Q: What does r2SCAN give for LaCo4Ru (Cmmm)?
A: The bulk modulus is 141 GPa.